Crystal & Symmetry & Functional & Result \\
\hline
Bi2KRb5 & P-6m2, #187 & r2SCAN+rVV10 & density of states effective mass for electrons 0.11 mₑ; effective density of states in the conduction band at 300 K 9.1e+17 cm⁻³; ΔE to next CB 2.00 eV; hole effective mass 2.9 mₑ; hole density-of-states effective mass 6.9 mₑ; effective density of states in the valence band at 300 K 4.5e+20 cm⁻³ \\
V4Cu4SrBaO16 & I-42d, #122 & r2SCAN & density of states effective mass for electrons 17 mₑ; effective density of states in the conduction band at 300 K 1.8e+21 cm⁻³; splitting between the lowest CB and the next like-spin CB 0.00 eV; hole effective mass 16 mₑ; hole density-of-states effective mass 12 mₑ; effective density of states in the valence band at 300 K 1.1e+21 cm⁻³ \\
Ag2RaO4 & I41/a, #88 & r2SCAN & density of states effective mass for electrons 28 mₑ; effective density of states in the conduction band at 300 K 3.7e+21 cm⁻³; ΔE to next CB 0.00 eV; hole effective mass 5.5 mₑ; hole density-of-states effective mass 12 mₑ; effective density of states in the valence band at 300 K 1.1e+21 cm⁻³ \\
Zn2HgCs3F9 & P-3m1, #164 & r2SCAN & density of states effective mass for electrons 0.50 mₑ; effective density of states in the conduction band at 300 K 9e+18 cm⁻³; ΔE to next CB 3.48 eV; hole effective mass 1.2 mₑ; hole density-of-states effective mass 7.6 mₑ; effective density of states in the valence band at 300 K 5.2e+20 cm⁻³ \\
La2OS2 & P21/c & r2SCAN & density of states effective mass for electrons 3.7 mₑ; effective density of states in the conduction band at 300 K 1.8e+20 cm⁻³; ΔE to next CB 0.00 eV; hole effective mass 1.5 mₑ; hole density-of-states effective mass 2.6 mₑ; effective density of states in the valence band at 300 K 1e+20 cm⁻³ \\
thorium oxide selenide & P4/nmm, #129 & r2SCAN & density of states effective mass for electrons 0.56 mₑ; effective density of states in the conduction band at 300 K 1e+19 cm⁻³; ΔE to next CB 0.93 eV; hole effective mass 0.51 mₑ; hole density-of-states effective mass 0.87 mₑ; effective density of states in the valence band at 300 K 2.1e+19 cm⁻³ \\
Fr3AuS2 & R-3c & r2SCAN+rVV10 & density of states effective mass for electrons 0.45 mₑ; effective density of states in the conduction band at 300 K 7.5e+18 cm⁻³; ΔE to next CB 1.04 eV; hole effective mass 2.1 mₑ; hole density-of-states effective mass 3.0 mₑ; effective density of states in the valence band at 300 K 1.3e+20 cm⁻³ \\
InNaK2Cl4 & P2/m, #10 & r2SCAN+rVV10 & density of states effective mass for electrons 0.76 mₑ; effective density of states in the conduction band at 300 K 1.7e+19 cm⁻³; ΔE to next CB 1.05 eV; hole effective mass 3.7 mₑ; hole density-of-states effective mass 4.1 mₑ; effective density of states in the valence band at 300 K 2.1e+20 cm⁻³ \\